Relaxed structures from a DFT study of a Ga dangling bond (backed by two As and one O) near the interface of Al2O3 on cation-terminated In0.5Ga0.5As(001)

They can include metastable forms and reference structures, such as a clean host or a free molecule. Learned potentials proposed many of the starting structures, and made any amorphous part.

A reaction's end (Al58As48Ga28H2In28O98, charge -1, net moment 1 μB), relaxed in r2SCAN:
262
Lattice="11.849 0 0 0 11.7451 0 0.4268 0.5867 31.418" pbc="T T T"
In 0.511 0.199 0.094
Ga 9.121 3.135 0.102
O 7.905 10.621 0.122
In 11.369 6.611 0.26
In 6.155 0.054 0.488
Ga 2.917 9.18 0.883
Ga 8.992 9.318 0.911
H 3.766 3.913 1.289
As 1.925 1.844 1.626
As 7.669 1.831 1.681
As 10.287 4.699 1.692
As 4.68 5.026 1.786
As 1.539 7.459 1.826
As 7.542 7.542 1.802
As 10.586 10.832 1.899
As 4.429 10.645 2.042
In 0.185 3.16 3.04
In 6.073 3.334 3.206
Ga 2.949 0.439 3.319
Ga 9.054 0.395 3.25
Ga 3.038 6.099 3.315
Ga 8.924 6.136 3.256
In 6.037 9.021 3.342
In 0.119 9.151 3.312
As 4.474 1.829 4.704
As 10.38 1.884 4.703
As 1.651 4.625 4.714
As 10.339 7.624 4.703
As 7.662 10.603 4.689
As 7.644 4.692 4.792
As 4.351 7.64 4.777
As 1.733 10.584 4.791
In 6.043 0.313 6.152
In 11.925 0.332 6.153
Ga 3.079 3.237 6.175
Ga 9.027 3.259 6.227
In 0.1 6.161 6.159
In 6.004 6.175 6.192
Ga 8.989 9.115 6.155
Ga 3.065 9.131 6.255
As 1.706 1.769 7.648
As 7.619 7.659 7.648
As 10.347 10.582 7.636
As 7.639 1.766 7.662
As 4.419 4.698 7.667
As 10.372 4.722 7.693
As 1.685 7.631 7.667
As 4.455 10.603 7.675
Ga 3.063 0.308 9.111
Ga 8.992 0.288 9.111
In 6.036 3.239 9.118
In 11.965 3.227 9.129
Ga 3.059 6.166 9.106
Ga 8.984 6.19 9.106
In 6.024 9.112 9.131
In 11.924 9.106 9.107
As 10.361 1.747 10.597
As 4.426 1.776 10.587
As 1.689 4.732 10.591
As 7.632 4.728 10.588
As 4.434 7.605 10.589
As 10.351 7.623 10.602
As 1.675 10.581 10.568
As 7.635 10.568 10.597
In 6.061 0.332 12.038
Ga 3.052 3.258 12.012
Ga 9.005 3.256 12.023
Ga 3.015 9.067 11.977
Ga 8.973 9.071 12.047
In 11.945 0.277 12.086
In 6.051 6.174 12.091
In 11.949 6.17 12.097
As 4.407 10.528 13.366
As 1.669 1.844 13.494
As 7.645 1.838 13.506
As 4.425 4.683 13.51
As 10.323 10.511 13.521
As 10.372 4.665 13.565
As 7.664 7.612 13.597
As 1.678 7.672 13.566
Ga 3.082 0.291 14.748
Ga 9.001 0.32 14.903
Ga 3.059 6.146 14.942
In 5.993 9.161 14.903
In 5.981 3.216 15.015
In 11.945 3.235 15.114
Ga 9.025 6.086 15.072
In 11.815 9.012 15.076
As 1.616 10.724 16.214
As 4.51 1.486 16.329
As 7.473 10.782 16.315
As 4.503 7.587 16.389
As 10.381 1.604 16.511
As 7.655 4.559 16.537
As 1.78 4.732 16.496
As 10.387 7.454 16.692
Ga 2.902 9.074 17.41
Ga 8.768 9.129 17.503
Ga 3.079 2.923 17.615
In 6.422 6.462 17.788
In 0.43 0.493 18.029
Ga 8.89 2.842 18.011
O 1.532 8.018 18.154
In 6.096 0.408 18.273
In 0.494 6.203 18.306
O 7.391 8.175 18.394
O 1.634 2.134 18.573
O 7.874 1.502 18.922
O 4.353 3.336 18.932
H 9.647 3.733 19.032
O 2.819 10.037 19.094
O 8.763 10.176 19.132
O 3.386 6.024 19.503
O 4.346 0.703 19.588
Al 1.365 9 19.59
O 5.737 10.248 19.675
O 0.754 4.637 19.762
Al 4.599 4.843 19.774
O 6.084 5.841 19.781
Al 7.236 9.309 19.763
O 11.511 9.339 19.838
O 11.687 11.766 19.966
Al 1.173 2.965 20.057
Al 10.215 10.652 20.131
Al 4.06 10.791 20.142
O 11.81 6.964 20.475
Al 4.397 2.248 20.559
Al 8.042 1.468 20.74
O 11.486 2.509 20.79
O 6.299 2.195 20.882
O 2.284 8.324 20.946
Al 3.122 6.819 20.984
O 9.604 0.49 21.117
O 2.625 2.933 21.072
Al 0.488 5.518 21.25
O 7.223 8.213 21.194
Al 6.225 6.716 21.35
Al 11.029 8.346 21.34
O 4.783 4.023 21.36
O 9.614 9.559 21.427
O 8.592 3.094 21.49
Al 11.445 0.863 21.648
O 3.227 10.61 21.801
Al 10.322 3.291 21.922
Al 6.732 3.679 21.896
O 7.363 11.899 21.891
O 2.157 5.667 21.99
O 4.577 6.934 21.976
O 4.329 1.195 22.154
O 10.996 4.907 22.238
O 6.951 5.431 22.336
O 1.286 0.913 22.372
Al 3.1 4.074 22.421
O 9.921 7.389 22.463
Al 8.518 8.545 22.498
O 0.362 9.047 22.524
Al 2.179 9.247 22.471
Al 6.009 1.068 22.588
Al 9.002 11.453 22.788
Al 2.906 12.098 22.809
O 10.885 11.43 23.05
O 11.043 2.267 23.192
O 6.544 2.675 23.339
Al 10.31 6.037 23.499
O 1.627 3.733 23.577
O 2.904 8.096 23.633
O 4.181 4.743 23.684
O 8.569 9.941 23.677
Al 1.084 2.042 23.777
Al 3.824 6.553 23.779
O 7.628 7.663 23.827
Al 11.826 10.204 23.833
O 8.841 1.137 23.913
Al 7.319 5.961 24.019
O 1.816 10.328 24.069
O 8.975 5.144 24.186
O 2.831 1.288 24.343
O 11.786 6.341 24.447
O 6.175 12.182 24.358
Al 7.344 1.747 24.583
Al 1.203 5.081 24.708
O 5.28 6.785 24.737
Al 10.336 1.604 24.837
Al 8.196 8.901 25.103
Al 2.434 8.981 25.101
O 12.119 1.414 25.203
Al 5.061 4.686 25.239
O 6.823 4.767 25.216
O 2.648 5.922 25.237
O 11.049 9.519 25.249
O 6.36 9.525 25.369
O 9.518 7.507 25.549
O 10.243 3.292 25.666
Al 8.558 4.107 25.655
Al 11.451 7.738 25.75
Al 6.076 11.201 25.846
Al 3.717 1.473 25.871
Al 5.404 8.145 25.892
O 7.839 2.493 26.043
O 4.634 3.044 25.972
O 1.289 8.3 26.217
O 3.75 8.757 26.222
O 9.769 12.19 26.225
O 1.066 4.25 26.274
O 4.577 11.811 26.532
O 8.598 9.664 26.687
Al 10.297 10.468 26.707
Al 0.767 1.01 26.817
O 4.557 5.362 26.912
Al 11.397 3.597 26.975
Al 2.631 5.116 26.967
O 2.408 1.522 27.101
Al 9.463 6.616 27.081
O 11.223 6.596 27.126
O 6.573 7.46 27.064
O 12.139 11.138 27.056
O 8.788 5.003 27.182
O 6.947 12.036 27.187
Al 8.484 1.213 27.323
Al 2.592 8.087 27.612
Al 4.907 3.663 27.732
O 11.568 2.023 27.824
O 1.93 6.411 28
Al 7.613 8.804 28.029
Al 5.64 6.324 28.146
O 3.129 3.866 28.244
O 10.8 9.483 28.233
O 6.35 4.583 28.423
O 8.858 7.449 28.446
O 4.161 7.558 28.413
O 6.025 9.717 28.401
Al 5.419 12.085 28.364
O 4.897 2.098 28.497
O 8.88 2.584 28.459
O 11.483 4.425 28.519
Al 8.117 4.157 28.643
Al 12.125 6.085 28.625
Al 12.208 10.421 28.645
Al 3.068 1.935 28.748
O 1.952 9.509 28.711
O 9.252 11.978 28.78
O 3.682 11.9 29.132
Al 10.539 1.392 29.191
Al 5.194 8.57 29.431
Al 9.966 8.477 29.468
O 8.387 9.473 29.52
O 6.226 7.143 29.71
O 11.36 7.228 29.672
O 11.795 11.809 29.72
Al 0.494 3.546 29.844
Al 3.011 10.469 29.785
Al 8.078 11.141 29.791
O 6.522 12.02 29.834
O 1.735 2.276 29.886
Ga 3.059 5.251 30.192
O 8.527 4.681 30.288
O 1.131 5.13 30.336
O 10.891 2.646 30.546
O 4.183 9.389 30.589
O 10.423 8.852 31.192
In 7.163 6.199 31.345
O 2.141 10.799 31.271

A reaction's end (Al58As48Ga28H2In28O98, charge -1, net moment 1 μB), relaxed in r2SCAN:
262
Lattice="11.849 0 0 0 11.7451 0 0.4268 0.5867 31.418" pbc="T T T"
In 0.462 0.119 0.049
In 6.617 5.523 0
Ga 9.15 3.126 0.08
O 7.914 10.613 0.119
Ga 2.675 3.395 0.318
In 11.418 6.604 0.301
In 6.164 0.07 0.446
Ga 2.916 9.176 0.872
Ga 8.975 9.278 0.891
As 7.636 1.862 1.649
As 4.292 4.902 1.555
As 10.236 4.726 1.687
As 1.66 1.692 1.826
As 7.48 7.537 1.762
As 1.508 7.517 1.864
As 10.537 10.824 1.89
As 4.426 10.665 2.003
In 5.875 3.373 3.002
In 0.042 3.25 3.137
Ga 8.988 0.403 3.222
Ga 8.84 6.142 3.232
Ga 3.008 6.102 3.255
In 6.003 9.019 3.319
In 0.059 9.174 3.333
Ga 3.002 0.39 3.388
As 4.458 1.865 4.698
As 10.289 1.871 4.721
As 1.626 4.663 4.714
As 7.496 4.666 4.681
As 4.305 7.64 4.744
As 10.276 7.618 4.69
As 7.619 10.603 4.671
As 1.687 10.59 4.807
In 6.013 0.32 6.138
Ga 8.943 9.117 6.144
In 11.879 0.35 6.162
Ga 3.03 3.247 6.17
Ga 8.899 3.269 6.176
In 5.956 6.178 6.157
In 11.896 6.175 6.156
Ga 3.024 9.12 6.244
As 1.663 1.784 7.645
As 10.288 4.72 7.643
As 7.569 7.658 7.627
As 10.303 10.584 7.628
As 7.581 1.774 7.664
As 4.378 4.711 7.654
As 1.64 7.638 7.664
As 4.413 10.609 7.652
Ga 3.026 0.312 9.099
Ga 8.955 0.298 9.102
In 11.899 3.248 9.101
In 5.985 3.254 9.117
Ga 3.019 6.172 9.099
Ga 8.94 6.195 9.088
In 5.985 9.12 9.114
In 11.886 9.118 9.105
As 4.388 1.779 10.58
As 10.326 1.755 10.586
As 1.641 4.736 10.572
As 7.597 4.735 10.579
As 4.399 7.612 10.577
As 10.314 7.624 10.588
As 1.643 10.589 10.562
As 7.599 10.572 10.583
In 6.033 0.34 12.03
Ga 3.011 3.265 11.999
Ga 8.975 3.265 12.016
Ga 2.988 9.075 11.971
Ga 8.944 9.078 12.036
In 11.917 0.29 12.079
In 6.022 6.187 12.084
In 11.918 6.181 12.089
As 4.383 10.536 13.36
As 7.621 1.844 13.499
As 1.644 1.851 13.49
As 4.396 4.688 13.495
As 10.3 10.517 13.509
As 10.348 4.672 13.559
As 7.641 7.62 13.589
As 1.655 7.677 13.558
Ga 3.064 0.302 14.745
Ga 8.984 0.328 14.896
Ga 3.041 6.153 14.936
In 5.977 9.174 14.898
In 5.958 3.226 15.007
In 11.927 3.249 15.112
Ga 9.007 6.096 15.07
In 11.797 9.023 15.07
As 1.606 10.728 16.21
As 4.502 1.489 16.326
As 7.463 10.788 16.312
As 4.496 7.591 16.38
As 10.371 1.609 16.503
As 7.637 4.566 16.53
As 1.771 4.736 16.496
As 10.38 7.459 16.687
Ga 2.901 9.081 17.403
Ga 8.765 9.136 17.498
Ga 3.082 2.931 17.619
In 6.415 6.472 17.791
In 0.43 0.505 18.023
Ga 8.884 2.851 18.003
O 1.538 8.021 18.152
In 6.101 0.415 18.275
In 0.497 6.209 18.312
O 7.388 8.185 18.39
O 1.64 2.138 18.577
O 7.879 1.509 18.919
O 4.359 3.342 18.933
H 9.645 3.745 19.019
O 2.833 10.04 19.089
O 8.774 10.18 19.126
O 3.404 6.032 19.507
O 4.356 0.71 19.587
Al 1.383 9.001 19.592
O 5.75 10.259 19.679
O 0.767 4.636 19.763
Al 4.613 4.846 19.78
O 6.101 5.842 19.786
Al 7.247 9.314 19.765
O 11.53 9.343 19.838
O 11.699 11.769 19.957
Al 1.187 2.966 20.065
Al 10.227 10.653 20.129
Al 4.07 10.797 20.142
O 11.826 6.965 20.47
Al 4.411 2.253 20.565
Al 8.057 1.475 20.739
O 11.501 2.509 20.802
O 6.315 2.204 20.885
O 2.304 8.324 20.946
Al 3.142 6.819 20.995
O 9.619 0.496 21.112
O 2.639 2.934 21.081
O 7.238 8.216 21.193
Al 0.505 5.519 21.25
Al 11.046 8.348 21.338
O 4.796 4.026 21.364
Al 6.243 6.718 21.357
O 9.629 9.553 21.416
O 8.609 3.098 21.492
Al 11.466 0.859 21.641
O 3.239 10.614 21.798
Al 10.339 3.289 21.934
Al 6.752 3.686 21.901
O 7.386 11.913 21.895
O 2.171 5.664 21.99
O 4.596 6.932 21.983
O 4.348 1.196 22.154
O 11.007 4.909 22.231
O 6.97 5.436 22.346
O 1.3 0.919 22.375
Al 3.115 4.078 22.431
O 9.942 7.393 22.464
Al 8.537 8.551 22.494
O 0.382 9.049 22.522
Al 2.2 9.245 22.472
Al 6.029 1.078 22.591
Al 9.022 11.476 22.795
Al 2.922 12.102 22.81
O 10.906 11.432 23.029
O 11.062 2.293 23.219
O 6.562 2.683 23.345
Al 10.326 6.033 23.491
O 1.65 3.74 23.598
O 2.926 8.092 23.633
O 4.208 4.74 23.692
O 8.587 9.955 23.671
Al 1.102 2.048 23.787
Al 3.851 6.55 23.809
O 7.65 7.673 23.821
Al 11.849 10.217 23.824
O 8.875 1.16 23.925
Al 7.315 5.976 24.037
O 1.837 10.325 24.068
O 8.995 5.155 24.207
O 2.85 1.285 24.344
O 6.211 12.184 24.349
O 11.807 6.348 24.435
Al 7.368 1.759 24.589
Al 1.234 5.094 24.731
O 5.331 6.792 24.732
Al 10.364 1.642 24.873
Al 8.214 8.917 25.097
Al 2.448 8.972 25.101
O 12.143 1.408 25.211
Al 5.089 4.634 25.241
O 6.85 4.76 25.23
O 11.062 9.53 25.234
O 2.683 5.928 25.252
O 6.39 9.517 25.378
O 9.522 7.531 25.536
O 10.298 3.326 25.74
Al 8.596 4.111 25.673
Al 11.454 7.751 25.708
Al 6.107 11.198 25.827
Al 3.74 1.446 25.876
Al 5.436 8.136 25.905
O 4.683 3.003 25.952
O 7.88 2.494 26.051
O 1.291 8.296 26.21
O 3.771 8.741 26.216
O 9.793 12.198 26.23
O 1.086 4.279 26.302
O 4.604 11.773 26.511
O 8.628 9.665 26.692
Al 10.323 10.473 26.706
Al 0.784 1.016 26.83
O 4.59 5.335 26.907
Al 2.67 5.085 27.031
O 2.438 1.469 27.109
Al 11.461 3.641 27.076
Al 9.427 6.627 27.051
O 11.192 6.554 27.057
O 6.623 7.442 27.069
O 12.136 11.143 27.058
O 8.805 5.002 27.21
O 6.981 12.019 27.17
Al 8.51 1.211 27.326
Al 2.64 8.074 27.606
Al 4.922 3.631 27.731
O 11.593 2.041 27.839
O 1.954 6.429 27.985
Al 7.654 8.801 28.039
Al 5.668 6.3 28.136
O 3.164 3.783 28.2
O 10.85 9.427 28.218
Al 5.454 12.059 28.345
O 6.361 4.561 28.436
O 4.206 7.533 28.399
O 6.069 9.679 28.431
O 4.958 2.053 28.451
O 8.927 2.591 28.473
Al 12.144 6.184 28.47
O 8.901 7.439 28.455
Al 12.236 10.399 28.629
Al 8.12 4.149 28.664
O 11.791 4.466 28.673
O 1.987 9.501 28.69
Al 3.125 1.929 28.75
O 9.273 11.983 28.774
O 3.75 11.866 29.126
Al 10.554 1.416 29.189
Al 5.222 8.528 29.446
Al 10.009 8.452 29.474
O 8.447 9.469 29.522
O 6.229 7.085 29.731
O 11.461 7.173 29.693
O 11.763 11.764 29.705
Al 3.051 10.451 29.766
Al 8.114 11.133 29.786
O 6.559 12.005 29.813
O 1.761 2.111 29.897
Al 0.679 3.513 30.018
O 8.54 4.679 30.298
O 10.942 2.638 30.562
O 4.194 9.352 30.594
H 4.126 3.307 30.755
O 1.489 4.656 31.061
O 10.448 8.802 31.199
O 2.154 10.784 31.238

A reaction's end (Al58As48Ga28H2In28O98, charge -1, net moment 1 μB), relaxed in r2SCAN:
262
Lattice="11.849 0 0 0 11.7451 0 0.4268 0.5867 31.418" pbc="T T T"
In 0.457 0.148 0.028
Ga 9.083 3.148 0.131
In 6.503 5.621 0.056
O 7.915 10.61 0.125
In 11.478 6.495 0.185
In 6.182 0.066 0.505
Ga 9.034 9.288 0.836
Ga 2.91 9.173 0.865
H 2.694 2.495 1.307
As 4.491 4.509 1.443
As 7.713 1.798 1.702
As 10.277 4.709 1.679
As 7.597 7.482 1.731
As 1.605 7.391 1.768
As 1.652 1.568 1.919
As 10.626 10.777 1.883
As 4.46 10.601 2.017
In 6.043 3.301 3.143
Ga 3.261 5.981 3.061
Ga 9.096 0.348 3.234
In 0.091 3.272 3.176
Ga 8.924 6.092 3.256
In 6.065 8.939 3.291
In 0.158 9.054 3.27
Ga 3.078 0.281 3.467
As 1.804 4.646 4.607
As 7.701 10.529 4.619
As 4.539 1.778 4.722
As 10.386 1.816 4.726
As 4.392 7.531 4.689
As 10.366 7.561 4.668
As 7.633 4.627 4.75
As 1.731 10.478 4.803
In 6.1 0.22 6.141
Ga 3.102 3.188 6.15
In 0.177 6.107 6.096
Ga 9.018 9.059 6.126
In 0.107 0.273 6.177
Ga 9.02 3.211 6.219
In 6.033 6.12 6.178
Ga 3.103 9.018 6.217
As 1.735 1.733 7.621
As 7.655 1.707 7.641
As 4.441 4.643 7.638
As 10.424 4.673 7.622
As 1.711 7.567 7.643
As 7.645 7.616 7.611
As 4.484 10.515 7.622
As 10.361 10.517 7.614
Ga 3.097 0.245 9.069
Ga 9.01 0.233 9.099
In 0.126 3.175 9.114
In 6.051 3.183 9.109
Ga 3.079 6.101 9.095
Ga 9.033 6.143 9.057
In 6.044 9.048 9.121
In 11.944 9.044 9.096
As 7.675 4.684 10.526
As 1.704 10.532 10.519
As 4.447 1.708 10.56
As 10.374 1.692 10.565
As 1.701 4.676 10.573
As 4.446 7.544 10.559
As 10.368 7.566 10.586
As 7.643 10.52 10.575
In 6.077 0.278 12.045
Ga 3.069 3.197 11.996
Ga 9.019 3.209 11.998
In 6.087 6.118 12.044
Ga 3.028 9.015 11.953
Ga 8.979 9.024 12.037
In 11.959 11.954 12.044
In 11.966 6.115 12.099
As 4.416 10.47 13.354
As 1.677 1.768 13.45
As 7.657 1.803 13.492
As 4.467 4.629 13.461
As 10.378 4.609 13.549
As 1.686 7.64 13.549
As 10.331 10.474 13.492
As 7.647 7.576 13.571
Ga 3.078 11.971 14.741
Ga 9.012 0.279 14.897
Ga 3.112 6.116 14.888
In 5.992 9.124 14.931
In 5.981 3.162 15.016
Ga 9.02 6.056 15.044
In 11.947 3.14 15.079
In 11.795 8.969 15.066
As 1.61 10.664 16.213
As 4.507 1.424 16.326
As 7.465 10.779 16.319
As 1.868 4.611 16.376
As 4.468 7.564 16.411
As 10.401 1.538 16.523
As 7.65 4.533 16.52
As 10.345 7.432 16.674
Ga 2.818 9.007 17.493
Ga 8.746 9.136 17.516
Ga 3.104 2.864 17.617
In 6.416 6.444 17.779
Ga 8.905 2.822 17.992
In 0.491 0.433 18.065
In 0.462 6.023 18.054
O 1.48 7.87 18.174
In 6.071 0.396 18.306
O 7.357 8.173 18.392
O 1.622 2.15 18.584
O 7.873 1.521 18.933
O 4.357 3.318 18.948
H 9.684 3.729 18.988
O 2.688 9.966 19.125
O 8.695 10.185 19.168
O 3.449 6.04 19.52
O 4.277 0.688 19.621
Al 1.184 8.695 19.684
Al 7.165 9.312 19.749
O 5.647 10.212 19.68
O 0.758 4.708 19.754
Al 4.63 4.831 19.775
O 6.127 5.819 19.796
O 11.388 9.349 19.82
Al 1.169 3.022 20.05
O 11.659 11.78 19.986
Al 10.161 10.696 20.127
Al 3.954 10.756 20.119
Al 4.371 2.243 20.572
O 11.971 7.162 20.596
Al 8.032 1.502 20.744
O 11.491 2.55 20.796
O 6.284 2.204 20.896
Al 3.185 6.833 20.998
O 2.362 8.338 20.986
O 9.595 0.551 21.127
O 2.614 2.973 21.079
Al 0.533 5.616 21.225
O 7.219 8.237 21.197
O 4.788 4.042 21.379
Al 6.246 6.723 21.351
Al 10.982 8.449 21.399
O 8.581 3.14 21.486
O 9.584 9.683 21.511
Al 11.439 0.895 21.628
O 3.202 10.661 21.822
Al 10.321 3.346 21.899
Al 6.724 3.704 21.895
O 7.358 11.933 21.91
O 2.194 5.696 22.001
O 4.617 6.956 22.016
O 4.313 1.252 22.194
O 10.993 4.985 22.166
O 1.264 0.962 22.392
Al 3.113 4.104 22.429
O 6.973 5.452 22.353
O 9.879 7.453 22.463
Al 8.468 8.613 22.517
O 0.365 9.157 22.52
Al 2.19 9.288 22.471
Al 6.001 1.105 22.594
Al 8.998 11.483 22.785
Al 2.889 12.146 22.826
O 10.876 11.521 23.087
O 11.026 2.378 23.221
O 6.541 2.716 23.35
Al 10.311 6.069 23.445
O 1.624 3.786 23.592
O 4.179 4.779 23.709
O 2.897 8.137 23.655
O 8.52 9.998 23.713
Al 1.054 2.108 23.776
Al 3.822 6.592 23.786
O 7.58 7.709 23.839
Al 11.844 10.301 23.84
O 8.835 1.181 23.927
Al 7.343 5.994 24.021
O 1.82 10.383 24.101
O 9 5.199 24.218
O 6.166 0.483 24.384
O 2.809 1.336 24.368
O 11.775 6.401 24.407
Al 7.34 1.791 24.591
Al 1.197 5.139 24.705
Al 10.324 1.667 24.84
O 5.244 6.815 24.795
Al 2.412 9.02 25.11
Al 8.149 8.959 25.116
O 12.103 1.483 25.216
O 6.831 4.823 25.238
O 11.034 9.578 25.227
Al 5.061 4.747 25.259
O 2.637 5.966 25.261
O 6.328 9.569 25.416
O 9.467 7.594 25.544
O 10.231 3.347 25.729
Al 8.552 4.15 25.692
Al 11.41 7.8 25.69
Al 3.699 1.524 25.886
Al 5.379 8.181 25.929
Al 6.063 11.258 25.871
O 4.621 3.095 26.005
O 7.825 2.536 26.063
O 1.254 8.331 26.22
O 3.723 8.809 26.245
O 9.757 0.506 26.251
O 1.049 4.315 26.284
O 4.571 11.874 26.569
O 8.58 9.725 26.699
Al 10.28 10.518 26.686
Al 0.752 1.062 26.82
O 4.537 5.398 26.947
Al 11.41 3.649 27.017
Al 2.622 5.146 26.981
O 11.157 6.593 27.018
Al 9.392 6.668 27.042
O 12.13 11.184 27.033
O 2.392 1.564 27.132
O 6.568 7.495 27.1
O 8.752 5.049 27.235
O 6.935 12.09 27.224
Al 8.468 1.282 27.345
Al 2.59 8.131 27.607
O 11.561 2.075 27.846
Al 4.872 3.709 27.761
O 1.914 6.458 28.006
Al 7.63 8.849 28.041
Al 5.618 6.359 28.168
O 10.807 9.496 28.199
O 3.093 3.895 28.276
Al 12.075 6.184 28.445
O 8.866 7.484 28.446
O 4.164 7.606 28.413
O 6.06 9.741 28.445
Al 5.409 12.161 28.385
O 8.855 2.667 28.517
O 6.31 4.629 28.47
O 4.882 2.156 28.55
O 11.617 4.487 28.582
Al 12.206 10.446 28.605
Al 8.065 4.232 28.717
O 1.949 9.548 28.701
Al 3.05 1.982 28.778
O 9.229 12.05 28.803
Al 10.519 1.46 29.194
O 3.675 11.945 29.153
Al 5.203 8.598 29.442
Al 9.993 8.494 29.454
O 8.43 9.509 29.526
O 11.384 7.214 29.617
O 11.768 11.831 29.679
O 6.203 7.152 29.762
Al 3.015 10.498 29.774
Al 8.07 11.169 29.789
O 6.515 12.053 29.858
O 1.739 2.283 29.976
Al 0.537 3.607 29.958
Ga 3.05 5.401 30.313
O 8.358 4.75 30.429
O 10.879 2.699 30.559
O 4.183 9.42 30.581
O 1.195 5.067 30.692
O 10.503 8.831 31.158
O 2.14 10.809 31.262
